crystal, symmetry, method, result
Sc2CrAlC, P4/mmm, r2SCAN meta-GGA, "mean ε2 over 800–2500 nm (interband only, no Drude term) 25"
K₃Ca₄F₁₂, Im3̄, r2SCAN meta-GGA, average Bader charge of K 0.90 e; average Bader charge of Ca 1.67 e; average Bader charge of F -0.78 e
Sr(OH)Cl·4H2O, P-1, r2SCAN+rVV10, stiffness coefficient c11 69.5 GPa; stiffness coefficient c12 23.8 GPa; stiffness coefficient c13 30.6 GPa; stiffness coefficient c22 46.8 GPa; stiffness coefficient c23 20.0 GPa; stiffness coefficient c33 67.2 GPa
Pb5S2I6, C2/m, r2SCAN+rVV10, number of 6s electrons per lead atom in filled states 1.9; occupied Pb 6s band center relative to the valence band maximum -6.87 eV; number of 6p electrons per lead atom in filled states 1.6; number of 3p electrons per sulfur atom in filled states 4.6; occupied S 3p band center relative to the valence band maximum -1.77 eV; number of 5p electrons per iodine atom in filled states 5.3